Within PBEsol, La2Co2NiPtAs4 (C222) (remark: doubtful: the cell and its end members may not have kept one structure) is found to have an energy of mixing from LaCoNiAs2 and LaCoPtAs2 in the I-4m2 structure of -6.405 meV/atom.